- (010) TiSnS4 surface in P2_1/c, 9.2 Å film: LDA calculated Eg^dir 0.521 eV